DFT results

We ran r²SCAN+rVV10 on the cubic YP(100)/rhombohedral CaCN2(01-12) interface (remark: this method failed a lab check: work of separation) and found that its work of separation is 0.653 J m-2.

We ran r²SCAN+rVV10 on the B2 VTc(110)/B2 ErMg(110) interface and found that its work of separation is 3.32 J m-2, its minimum atom–atom distance between film and substrate is 2.69 Å and its work function difference (VTc minus ErMg) is 0.870 eV.

We ran r²SCAN+rVV10 on the orthorhombic LaYO3(100)/chalcopyrite MgGeP2(001) interface, coincidence cell 2 and found that its work of separation is 1.35 J m-2, its minimum atom–atom distance between film and substrate is 1.65 Å and its interfacial dipole is -1.80 eV.

When the cubic SrTiO3(110)/cubic CuBr(110) interface is calculated with r²SCAN+rVV10, the work of separation is 0.792 J m-2, the minimum atom–atom distance between film and substrate is 1.91 Å and the interfacial dipole is -1.00 eV.

When the monoclinic LuTaO4(010)/hexagonal WSe2(0001) interface is calculated with r²SCAN+rVV10, the work of separation is 0.283 J m-2, the minimum atom–atom distance between film and substrate is 3.09 Å and the interfacial dipole is 0.0113 eV.

We ran r²SCAN+rVV10 on the rutile IrO2(101)/cubic CsAu(110) interface (remark: this method failed a lab check: work of separation) and found that its work of separation is 0.977 J m-2.

We ran r²SCAN+rVV10 on the rutile IrO2(100)/rutile RuO2(100) interface, coincidence cell 4 and found that its work of separation is 4.79 J m-2, its minimum atom–atom distance between film and substrate is 1.93 Å and its work function difference (IrO2 minus RuO2) is 0.330 eV.

When the orthorhombic ScGe(111)/SnSe(010) (Cmcm) interface is calculated with r²SCAN+rVV10 (remark: this method failed a lab check: work of separation), the work of separation is 0.717 J m-2.

When the rhombohedral RbLaO2(10-14)/hexagonal GaN(11-20) interface is calculated with r²SCAN+rVV10, the work of separation is 1.63 J m-2, the minimum atom–atom distance between film and substrate is 1.93 Å and the interfacial dipole is -3.33 eV.

When P42/nmc Zn3P2(100) on Pm-3m BaSnO3(110), fit 2 is calculated with r²SCAN+rVV10, the work of separation is 1.68 J m-2, the minimum atom–atom distance between film and substrate is 1.87 Å and the interfacial dipole is 0.507 eV.

We ran r²SCAN+rVV10 on the orthorhombic AlGaN2(010) [wurtzite (10-10)]/CaFe2O4-type SrIn2O4(001) interface and found that its work of separation is 1.79 J m-2, its minimum atom–atom distance between film and substrate is 1.88 Å and its interfacial dipole is 0.930 eV.

We ran r²SCAN+rVV10 on Ir(111) on Hf-ended SrHfO3(101) (orthorhombic perovskite structure) (remark: this method failed a lab check: a work of adhesion's change between two substrates) and found that its work of separation is 1.55 J m-2, its effective work of adhesion min(W_sep, 2γ_metal) is 1.55 J m-2 and its θ_c is 118 degrees.